{"formula": "amorphous InGaZnO4 (a-InGaZnO4)", "case": "In atom (bonded to 6 O; to 5 O without the defect; 2.60 Å from the defect) at interstitial H (charge +1; as a hydroxyl; nearest metals Zn at 2.5 Å, Ga at 2.5 Å, In at 2.6 Å, Zn at 2.6 Å and In at 2.9 Å)", "xc": "DFT-r2SCAN", "remark": "not checked against measurements; a learned potential made the glass; includes a lasting rearrangement of the glass; without the cell's charged background, about 0.2 eV higher per unit of positive charge; with the core hole its sign may differ", "initial-state In 1s core-level shift (CLS) from the mean In binding energy in the defect-free film [eV]": 0.14, "In 1s binding energy shift in the initial-state approximation, relative to the same atom without the defect [eV]": 0.08}